{"formula": "scission of surface-bound Ru(C₂H₅)(CO) into surface-bound Ru(C₂H₅) and CO on Ru(101̄1)", "xc": "harmonic transition-state theory on r2SCAN+rVV10//rev-vdW-DF2", "remark": "the same calculation in rev-vdW-DF2 missed its lab check on barriers", "base-10 logarithm of the forward reaction rate constant in s⁻¹ at 200 °C": 11.7, "base-10 logarithm of the forward reaction rate constant in s⁻¹ at 300 °C": 11.9, "base-10 logarithm of the forward reaction rate constant in s⁻¹ at 400 °C": 12.1, "log10 of the backward rate constant in site⁻¹ s⁻¹ at 300 °C and unit coverages": 9.1}
{"formula": "CF₃C(O)CC(CF₃)O* → CF₂C(O)CC(CF₃)O* + F* on Ir(211)", "xc": "harmonic transition-state theory on rev-vdW-DF2", "remark": "this method missed its lab check on barriers", "base-10 logarithm of the forward reaction rate constant in s⁻¹ at 200 °C": 4.1, "base-10 logarithm of the forward reaction rate constant in s⁻¹ at 300 °C": 5.6, "base-10 logarithm of the forward reaction rate constant in s⁻¹ at 400 °C": 6.8, "log10 of the backward rate constant in site⁻¹ s⁻¹ at 300 °C and unit coverages": 1.6}
{"formula": "reaction Rh(CH2CHCHCH2)(Cp)* → Rh(Cp)* + CH2CHCHCH2* on Rh(111)", "xc": "harmonic transition-state theory on rev-vdW-DF2", "remark": "this method missed its lab check on barriers; DFT didn't follow the whole path", "base-10 logarithm of the forward reaction rate constant in s⁻¹ at 200 °C": 6.1, "base-10 logarithm of the forward reaction rate constant in s⁻¹ at 300 °C": 7.3, "base-10 logarithm of the forward reaction rate constant in s⁻¹ at 400 °C": 8.1, "log10 of the backward rate constant in site⁻¹ s⁻¹ at 300 °C and unit coverages": 2.4, "log10 of the reactive uptake coefficient per gas-surface collision at T = 300 °C": 0.0}
{"formula": "the reaction Mo(CH2CHCH2)Cp(CO)2* → MoCp(CO)2* + CH2CHCH2* on Mo(110) precovered with 1.7 CH2CHCH2 per nm²", "case": "1.75 nm² cell", "xc": "harmonic transition-state theory on r2SCAN+rVV10//rev-vdW-DF2", "remark": "the same calculation in rev-vdW-DF2 missed its lab check on clean surfaces' barriers; an adsorbed state may be short-lived; may be too fast, as any rise to the separated fragments isn't counted", "base-10 logarithm of the forward reaction rate constant in s⁻¹ at 200 °C": 10.7, "base-10 logarithm of the forward reaction rate constant in s⁻¹ at 300 °C": 11.3, "base-10 logarithm of the forward reaction rate constant in s⁻¹ at 400 °C": 11.7}
{"formula": "the reaction SiI2* → SiI* + I* on Si-terminated C54-TiSi2(111)", "xc": "harmonic transition-state theory on r2SCAN+rVV10//rev-vdW-DF2", "remark": "the same calculation in rev-vdW-DF2 missed its lab check on barriers", "base-10 logarithm of the forward reaction rate constant in s⁻¹ at 200 °C": 7.8, "base-10 logarithm of the forward reaction rate constant in s⁻¹ at 300 °C": 8.7, "base-10 logarithm of the forward reaction rate constant in s⁻¹ at 400 °C": 9.3, "log10 of the backward rate constant in site⁻¹ s⁻¹ at 300 °C and unit coverages": 7.7, "log10 of the reactive uptake coefficient per gas-surface collision at T = 300 °C": 0.0}
{"formula": "splitting of surface-bound SiClN(CH₃)₂ into surface-bound SiN(CH₃)₂ and one chlorine adatom on the molybdenum/silicon-terminated (110) face of tetragonal MoSi₂", "xc": "harmonic transition-state theory on r2SCAN+rVV10//rev-vdW-DF2", "remark": "the same calculation in rev-vdW-DF2 missed its lab check on barriers", "base-10 logarithm of the forward reaction rate constant in s⁻¹ at 200 °C": 8.2, "base-10 logarithm of the forward reaction rate constant in s⁻¹ at 300 °C": 9.2, "base-10 logarithm of the forward reaction rate constant in s⁻¹ at 400 °C": 9.9, "log10 of the backward rate constant in site⁻¹ s⁻¹ at 300 °C and unit coverages": 9.5}
{"formula": "elementary step SiClI₂* → SiClI* + I* at the Ni/Si-terminated (111) surface of NiSi", "xc": "harmonic transition-state theory on rev-vdW-DF2", "remark": "this method missed its lab check on barriers", "base-10 logarithm of the forward reaction rate constant in s⁻¹ at 200 °C": 12.0, "base-10 logarithm of the forward reaction rate constant in s⁻¹ at 300 °C": 12.1, "base-10 logarithm of the forward reaction rate constant in s⁻¹ at 400 °C": 12.2}
{"formula": "reaction Al(acac)(CH3)2* → Al(acac)(CH3)* + CH3* on Al/Rh-terminated RhAl(110)", "case": "acac: acetylacetonate", "xc": "harmonic transition-state theory on r2SCAN+rVV10//rev-vdW-DF2", "remark": "the same calculation in rev-vdW-DF2 missed its lab check on barriers; the saddle has no imaginary mode on a rigid slab; an earlier saddle may be higher", "base-10 logarithm of the forward reaction rate constant in s⁻¹ at 200 °C": 11.7, "base-10 logarithm of the forward reaction rate constant in s⁻¹ at 300 °C": 11.8, "base-10 logarithm of the forward reaction rate constant in s⁻¹ at 400 °C": 11.9, "log10 of the backward rate constant in site⁻¹ s⁻¹ at 300 °C and unit coverages": 7.3, "log10 of the reactive uptake coefficient per gas-surface collision at T = 300 °C": 0.0}